Computed values

wurtzite AlN with Sr on 12.5% of the cation sites and Hf on 12.5% of the cation sites (stress-free, one quasi-random Al36Sr6Hf6N48 cell) was studied in r2SCAN+rVV10, where its mean Z* of Al normal to the c axis equals 2.62 e, its average Born effective charge of Al along the c axis equals 2.73 e, its mean Z* of Hf normal to the c axis equals 3.52 e, its average Born effective charge of Hf along the c axis equals 3.85 e, its mean Z* of Sr normal to the c axis equals 2.28 e and its average Born effective charge of Sr along the c axis equals 2.27 e.